Computed values

boron nitride (F-43m, No. 216), copper substitutional on boron by the study of a defect (r2SCAN, against HSE06's band edges) -> defect formation energy at mid-gap under the most favorable growth conditions 6.35 eV